rhombohedral Sr2OSe (R-3m) (lattice parameters set to Sr2OTe values) was studied in PBE0@PBE, where its calculated smallest direct gap equals 3.317 eV.